DFT results

Task: estimate the LDA result for a sheet of Zr2WVSe8 (remark: doubtful: the average over energy may be far from the value at the Fermi level itself, and can even change the other way).
Answer: density of states within about 0.2 eV of the Fermi energy 0.625 states/eV per atom

Q: What does LDA (VWN) give for IrMnCoSi (F4̄3m, #216) (remark: doubtful)?
A: The density of states within about 0.2 eV of the Fermi energy is 0.332 states/eV per atom and the spin polarisation in the vicinity of the Fermi level is 52.11 %.

Task: estimate the LDA result for cubic lanthanum dihydride.
Answer: density of states within about 0.2 eV of the Fermi energy 0.314 states/eV per atom and average vF 5.120 10⁵ m/s

Task: estimate the revPBE result for In3GaSe4 (Cmmm).
Answer: density of states within about 0.2 eV of the Fermi energy 0.383 states/eV per atom

Task: estimate the LDA result for TiMo₂S₃Se₃ (P3m1, #156).
Answer: density of states within about 0.2 eV of the Fermi energy 0.192 states/eV per atom

Q: What does PBEsol give for LaZnSn (Ima2, #46)?
A: The density of states within about 0.2 eV of the Fermi energy is 0.588 states/eV per atom.

Task: estimate the LDA result for cobalt monoboride (Pnma, #62) (-1% uniaxial strain along [100]) (remark: doubtful).
Answer: density of states within about 0.2 eV of the Fermi energy 0.146 states/eV per atom

Task: estimate the PBE+D4 result for BaHg (Pm3̄m, #221) (+1% biaxial strain in the (001) plane).
Answer: density of states within about 0.2 eV of the Fermi energy 0.704 states/eV per atom, average vF 6.603 10⁵ m/s, elastic strain energy 1.254 meV per atom and mean in-plane stress (negative in compression) 0.505 GPa

Task: estimate the r2SCAN result for simple cubic selenium (at 4.5 GPa).
Answer: density of states within about 0.2 eV of the Fermi energy 0.429 states/eV per atom and average vF 17.39 10⁵ m/s

Task: estimate the LDA result for tetragonal tungsten disilicide (I4/mmm, #139) (-1.2% uniaxial strain along [001]).
Answer: density of states within about 0.2 eV of the Fermi energy 0.084 states/eV per atom

Task: estimate the PBEsol result for Pt₂RuNiSi₄ (Pm, #6) (remark: doubtful: the cells may be in different spin or electronic states, so their differences needn't come from the stated change).
Answer: density of states within about 0.2 eV of the Fermi energy 0.362 states/eV per atom

Task: estimate the PBE result for AuGaSe2 (R3m).
Answer: density of states within about 0.2 eV of the Fermi energy 0.247 states/eV per atom, average vF 3.504 10⁵ m/s, G_Hill 9.43 GPa, aggregate Young's modulus Y (VRH) 26.55 GPa, elastic stiffness constant C11 80.10 GPa and elastic stiffness constant C12 67.42 GPa

Q: What does LDA+SOC give for WReSe₃Te (P3m1, #156)?
A: The density of states within about 0.2 eV of the Fermi energy is 0.474 states/eV per atom.

Task: estimate the WC result for CdMnTe2 (P-3m1).
Answer: density of states within about 0.2 eV of the Fermi energy 0.450 states/eV per atom, average vF 3.870 10⁵ m/s, spin polarisation in the vicinity of the Fermi level -7.33 % and max. atomic spin moment ms 3.970 μB

Task: estimate the r2SCAN result for GeTe₃S (Cm, #8).
Answer: density of states within about 0.2 eV of the Fermi energy 0.266 states/eV per atom

Task: estimate the PBE+D3(BJ) result for Sb₂S (P4/nmm, #129).
Answer: density of states within about 0.2 eV of the Fermi energy 0.515 states/eV per atom